Simulation summary

When a boron interstitial defect (B_i) in Si2CN4 (Aea2) is calculated with DFT (r2SCAN) (remark: the spin is unsure; a lower state may be missing), the on-site magnetic moment of B in the 0 charge state, integrated over the PAW sphere is 0.03 μB and the on-site magnetic moment of B in the -2 charge state, integrated over the PAW sphere is 0.13 μB.

When interstitial B in CaF2 (Fm-3m) is calculated with DFT (r2SCAN) (remark: the spin is unsure; a lower state may be missing), the on-site magnetic moment of B in the -1 charge state, integrated over the PAW sphere is 0.64 μB and the on-site magnetic moment of B in the -3 charge state, integrated over the PAW sphere is 0.65 μB.

When nitrogen-site boron (BN) in YAl3N4 (Cm) (ordered alloy, 2a site coordinated by 2 Al and 2 Y at an average distance of 1.99 Å) is calculated with DFT (r2SCAN), the on-site magnetic moment of B in the +5 charge state, integrated over the PAW sphere is 0.00 μB, the on-site magnetic moment of B in the +1 charge state, integrated over the PAW sphere is 0.15 μB and the on-site magnetic moment of B in the -1 charge state, integrated over the PAW sphere is 0.23 μB.